Simulation summary

InSe [I4/mmm]
functional: PET-MAD-S 1.6 (machine-learned potential)
remark: doubtful: it includes the strain energy of another functional's geometry
E_form: -0.6 eV atom⁻¹
experiment: InSe (rhombohedral, R3m): formation enthalpy -118 kJ/mol (298 K)

SnC2O4 [C2/c]
functional: r2SCAN+rVV10
remark: without LO-TO splitting
top zone-centre optical mode: 1653 1/cm

Ca2Rh3As [R-3m]
functional: HSE06
electronic density of states near the Fermi level (within about 0.2 eV): 0.377 states/eV per atom
G_VRH: 51.77 GPa
VRH Young's modulus: 136.7 GPa
C11: 209.7 GPa
C12: 68.64 GPa
C13: 90.54 GPa

Sr2MgSb2 [Cmc2_1], -2.4% uniaxial strain along [001]
functional: TASK
calculated E_g (direct): 1.985 eV